Simulation summary

Cs2LiScAt6 (Fm-3m); hybrid DFT (HSE06); computed minimum direct band gap: 2.79 eV; bandgap calculated with spin–orbit coupling (SOC): 2.26 eV; computed minimum direct band gap with spin-orbit coupling: 2.26 eV
KLiCeS₃ (P2₁/m, no. 11); hybrid DFT (HSE06); computed minimum direct band gap: 2.38 eV; bandgap calculated with spin–orbit coupling (SOC): 2.15 eV
Li₄RaP₂ (R3̄m, no. 166); DFT (r2SCAN); computed minimum direct band gap: 1.51 eV; bandgap calculated with spin–orbit coupling (SOC): 1.02 eV
Rb₂ReI₂Cl₄ (C2/m, no. 12); hybrid DFT (HSE06); computed minimum direct band gap: 2.89 eV
Fr₂LiCmBr₆ (Fm3̄m, no. 225); r2SCAN+rVV10; computed minimum direct band gap: 3.70 eV; bandgap calculated with spin–orbit coupling (SOC): 3.23 eV
C₁₂H₁₄Cl₂O₅S (P1̄, no. 2); r2SCAN+rVV10; computed minimum direct band gap: 2.34 eV
Rb₃Pm₂HoTe₆ (C2/m, no. 12); r2SCAN+rVV10 (remark: 4f levels left out); computed minimum direct band gap: 2.12 eV
ScTaPt₂Sn₂ (Pmn2₁, no. 31); hybrid DFT (HSE06); computed minimum direct band gap: 1.17 eV; bandgap calculated with spin–orbit coupling (SOC): 0.96 eV; computed minimum direct band gap with spin-orbit coupling: 1.12 eV